DFT results

An O atom (bonded to 3 In and 1 Zn; to 4 In without the defect; 2.79 Å from the defect) at an O vacancy holding one H (charge -1; as H on metal; the missing O was bonded to 4 In; nearest metals In at 1.9 Å, In at 2.0 Å, In at 2.3 Å, In at 2.9 Å and Zn at 3.7 Å) in a-InZnO (In:Zn = 5:1) was studied in HSE06 on r2SCAN geometries (remark: such values missed their lab check; a learned potential made the glass; it may ionize in a larger cell; metals trap two of the electrons, and in HSE06 such forms are almost never as stable as charge +1), where its ¹⁷O quadrupole coupling constant (C_Q) equals 2.75 MHz.
Within LAK on r2SCAN geometries, an O atom (bonded to 2 In and 1 Ga; 3.83 Å from the defect) at an O vacancy with one H 2.1 Å away (charge -1; as H on metal; the missing O was bonded to 1 In and 2 Ga; the metals nearest to the vacant site are Ga at 1.6 Å, Ga at 1.6 Å, In at 2.3 Å, Ga at 3.5 Å and Ga at 3.8 Å) in a-InGaZnO (In:Ga:Zn = 2:3:1) (remark: such values missed their lab check; a learned potential made the glass; metals trap two of the electrons, and in HSE06 such forms are almost never as stable as charge +1) is found to have a ¹⁷O quadrupole coupling constant (C_Q) of 4.61 MHz.
An O atom (bonded to 2 Ga and 1 Zn; 3.62 Å from the defect) at interstitial H (charge +1; as a hydroxyl; nearest metals Ga at 2.3 Å, Zn at 2.4 Å, Zn at 2.5 Å, Zn at 2.5 Å and Ga at 2.9 Å) in low-density amorphous structure of InGaZnO<sub>4</sub> at 5.53 grams per cubic centimetre was studied in LAK on r2SCAN geometries (remark: such values missed their lab check; a learned potential made the glass), where its ¹⁷O quadrupole coupling constant (C_Q) equals 4.80 MHz.
An O atom (bonded to 1 In, 2 Ga and 1 Zn; 3.41 Å from the defect) at interstitial H (charge +1; as a hydroxyl; nearest metals Ga at 2.4 Å, Zn at 2.6 Å, Ga at 2.7 Å, Ga at 2.9 Å and Zn at 3.0 Å) in a-InGaZnO (In:Ga:Zn = 1:3:2) was studied in LAK on r2SCAN geometries (remark: such values missed their lab check; a learned potential made the glass), where its ¹⁷O quadrupole coupling constant (C_Q) equals 2.82 MHz.
An O atom (bonded to 3 Ga; 3.08 Å from the defect) at interstitial H (charge -1; as a hydroxyl; nearest metals Ga at 2.3 Å, Ga at 2.3 Å, Ga at 2.4 Å, Ga at 2.5 Å and Ga at 2.9 Å) in amorphous form of Ga<sub>2</sub>O<sub>3</sub> was studied in r2SCAN (remark: such values missed their lab check; a learned potential made the glass; metals trap two of the electrons; includes a lasting rearrangement of the glass), where its ¹⁷O quadrupole coupling constant (C_Q) equals 5.68 MHz and its electric field gradient asymmetry parameter equals 0.53.
Within r2SCAN, an O atom (bonded to 3 In and 1 Ga at 2.05 to 2.23 Å) in a-InGaZnO (In:Ga:Zn = 2:1:1) (quenched structure 8, no defects) (remark: such values missed their lab check; a learned potential made the glass) is found to have a ¹⁷O quadrupole coupling constant (C_Q) of 3.06 MHz and an electric field gradient asymmetry parameter of 0.46.
Within LAK on r2SCAN geometries, an O atom (bonded to 2 Ga and 2 Zn; 3.21 Å from the defect) at an O vacancy (charge +2; the missing O was bonded to 1 Ga and 2 Zn; nearest metals Ga at 2.3 Å, Zn at 2.4 Å, Zn at 2.9 Å, Ga at 2.9 Å and Ga at 3.1 Å) in amorphous Ga-Zn oxide (Ga:Zn = 1:1) (remark: such values missed their lab check; a learned potential made the glass) is found to have a ¹⁷O quadrupole coupling constant (C_Q) of 3.21 MHz.
Within HSE06 on r2SCAN geometries, an O atom (bonded to 1 Ga and 3 Zn at 1.87 to 2.21 Å) in a-GaZnO (Ga:Zn = 1:2) (quenched structure 3, no defects) (remark: such values missed their lab check; a learned potential made the glass) is found to have a ¹⁷O quadrupole coupling constant (C_Q) of 5.85 MHz.
Within r2SCAN, an O atom (bonded to 2 In and 2 Zn; 2.70 Å from the defect) at interstitial H (charge -1; as H on metal; nearest metals Zn at 1.6 Å, Zn at 1.7 Å, In at 3.1 Å, In at 3.4 Å and Zn at 3.4 Å) in a-InGaZnO (In:Ga:Zn = 5:1:6) (remark: such values missed their lab check; a learned potential made the glass; usually not the lowest form at this charge; includes a lasting rearrangement of the glass) is found to have a ¹⁷O quadrupole coupling constant (C_Q) of 4.59 MHz and an electric field gradient asymmetry parameter of 0.58.
Within r2SCAN, an O atom (bonded to 2 Ga at 1.83 to 1.84 Å) in a-GaZnO (Ga:Zn = 5:1) (quenched structure 3, no defects) (remark: such values missed their lab check; a learned potential made the glass) is found to have a ¹⁷O quadrupole coupling constant (C_Q) of 4.34 MHz and an electric field gradient asymmetry parameter of 0.73.
Within r2SCAN, an O atom (bonded to 2 Ga and 1 Zn; 2.59 Å from the defect) at interstitial H (charge -1; as a hydroxyl; nearest metals Zn at 2.5 Å, Ga at 2.5 Å, Zn at 2.6 Å, Ga at 2.7 Å and Zn at 2.8 Å) in amorphous In-Ga-Zn oxide (In:Ga:Zn = 1:1:2) (remark: such values missed their lab check; a learned potential made the glass; metals trap two of the electrons, and in HSE06 such forms are almost never as stable as charge +1; includes a lasting rearrangement of the glass) is found to have a ¹⁷O quadrupole coupling constant (C_Q) of 5.16 MHz and an electric field gradient asymmetry parameter of 0.61.
Within HSE06 on r2SCAN geometries, an O atom (bonded to 1 Ga and 2 Zn at 1.81 to 1.93 Å) in amorphous Ga-Zn oxide (Ga:Zn = 2:1) (defect-free, quenched sample 6) (remark: such values missed their lab check; a learned potential made the glass) is found to have a ¹⁷O quadrupole coupling constant (C_Q) of 5.22 MHz.
Within HSE06 on r2SCAN geometries, an O atom (bonded to 4 In at 2.15 to 2.58 Å) in a-InGaO (In:Ga = 2:1) (quenched structure 6, no defects) (remark: such values missed their lab check; a learned potential made the glass) is found to have a ¹⁷O quadrupole coupling constant (C_Q) of 3.82 MHz.
An O atom (bonded to 2 Ga and 1 Zn at 1.83 to 1.99 Å) in a-InGaZnO (In:Ga:Zn = 1:2:1) (quenched structure 6, no defects) was studied in r2SCAN (remark: such values missed their lab check; a learned potential made the glass), where its ¹⁷O quadrupole coupling constant (C_Q) equals -4.80 MHz and its electric field gradient asymmetry parameter equals 0.84.
An O atom (bonded to 3 In; 2.93 Å from the defect) at an O vacancy (charge 0; the missing O was bonded to 2 In and 1 Zn; nearest metals In at 1.5 Å, In at 1.9 Å, Zn at 2.1 Å, Zn at 3.6 Å and In at 3.6 Å) in a-InZnO (In:Zn = 2:1) was studied in HSE06 on r2SCAN geometries (remark: such values missed their lab check; a learned potential made the glass; includes a lasting rearrangement of the glass), where its ¹⁷O quadrupole coupling constant (C_Q) equals 4.71 MHz.
Within r2SCAN, an O atom (bonded to 3 Ga; 2.79 Å from the defect) at an O vacancy (charge +2; the missing O was bonded to 4 Ga; nearest metals Ga at 2.2 Å, Ga at 2.3 Å, Ga at 3.1 Å, Ga at 3.1 Å and Ga at 3.1 Å) in a-InGaO (In:Ga = 1:5) (remark: such values missed their lab check; a learned potential made the glass; includes a lasting rearrangement of the glass) is found to have a ¹⁷O quadrupole coupling constant (C_Q) of 6.71 MHz and an electric field gradient asymmetry parameter of 0.31.
An O atom (bonded to 3 In and 1 Zn; 3.40 Å from the defect) at an O vacancy holding one H (charge -1; as H on metal; the missing O was bonded to 2 In and 1 Ga; nearest metals In at 1.8 Å, In at 1.8 Å, Ga at 2.1 Å, In at 3.1 Å and Ga at 3.2 Å) in a-InGaZnO (In:Ga:Zn = 4:2:3) was studied in HSE06 on r2SCAN geometries (remark: such values missed their lab check; a learned potential made the glass; it may ionize in a larger cell; metals trap two of the electrons, and in HSE06 such forms are almost never as stable as charge +1), where its ¹⁷O quadrupole coupling constant (C_Q) equals 2.83 MHz.
Within HSE06 on r2SCAN geometries, an O atom (bonded to 1 Ga and 2 Zn at 1.84 to 1.92 Å) in amorphous In-Ga-Zn oxide (In:Ga:Zn = 3:2:1) (defect-free, quenched sample 4) (remark: such values missed their lab check; a learned potential made the glass) is found to have a ¹⁷O quadrupole coupling constant (C_Q) of 5.49 MHz.
An O atom (bonded to 2 In and 2 Zn; 3.32 Å from the defect) at an O vacancy holding one H (charge +1; as H on metal; the missing O was bonded to 4 Zn; nearest metals Zn at 1.9 Å, Zn at 2.0 Å, Zn at 2.2 Å, Zn at 2.3 Å and Zn at 2.7 Å) in a-InZnO (In:Zn = 1:5) was studied in r2SCAN (remark: such values missed their lab check; a learned potential made the glass), where its ¹⁷O quadrupole coupling constant (C_Q) equals -2.46 MHz and its electric field gradient asymmetry parameter equals 0.45.
An O atom (bonded to 2 In and 2 Zn; 3.03 Å from the defect) at an O vacancy holding one H (charge +1; as H on metal; the missing O was bonded to 2 In and 2 Zn; nearest metals Zn at 1.5 Å, In at 2.2 Å, In at 2.3 Å, Zn at 2.3 Å and Zn at 3.4 Å) in a-InGaZnO (In:Ga:Zn = 3:1:1) was studied in r2SCAN (remark: such values missed their lab check; a learned potential made the glass), where its ¹⁷O quadrupole coupling constant (C_Q) equals -2.11 MHz and its electric field gradient asymmetry parameter equals 0.32.
Within LAK on r2SCAN geometries, an O atom (bonded to 3 In and 2 Zn; to 2 In and 2 Zn without the defect; 3.18 Å from the defect) at an O vacancy holding one H (charge +1; as H on metal; the missing O was bonded to 3 In and 2 Zn; nearest metals Zn at 1.9 Å, In at 2.1 Å, In at 2.5 Å, In at 2.7 Å and Zn at 2.7 Å) in a-InZnO (In:Zn = 1:2) (remark: such values missed their lab check; a learned potential made the glass) is found to have a ¹⁷O quadrupole coupling constant (C_Q) of 3.70 MHz.
Within LAK on r2SCAN geometries, an O atom (bonded to 2 In and 1 Ga; 3.72 Å from the defect) at interstitial H (charge +1; as a hydroxyl; nearest metals Ga at 2.3 Å, In at 2.4 Å, In at 2.6 Å, Ga at 2.7 Å and In at 2.9 Å) in a-InGaO (In:Ga = 1:2) (remark: such values missed their lab check; a learned potential made the glass) is found to have a ¹⁷O quadrupole coupling constant (C_Q) of 3.55 MHz.
Within HSE06 on r2SCAN geometries, an O atom (bonded to 3 In and 1 Ga at 1.94 to 2.22 Å) in a-InGaO (In:Ga = 3:1) (quenched structure 5, no defects) (remark: such values missed their lab check; a learned potential made the glass) is found to have a ¹⁷O quadrupole coupling constant (C_Q) of -1.51 MHz.
An O atom (neighbours Ga at 1.84 Å (which has 4 O), Ga at 1.86 Å (4 O), In at 2.16 Å (5 O); 3.61 Å from the defect) at an O vacancy (charge +2; the missing O was bonded to 1 In and 2 Ga; nearest metals Ga at 1.8 Å, In at 1.9 Å, Ga at 2.9 Å, Ga at 3.2 Å and In at 3.7 Å) in amorphous In-Ga oxide (In:Ga = 1:1) was studied in LAK on r2SCAN geometries (remark: such values missed their lab check; a learned potential made the glass; the sign means little, as η is near 1), where its ¹⁷O quadrupole coupling constant (C_Q) equals 4.77 MHz and its electric field gradient asymmetry parameter equals 0.94.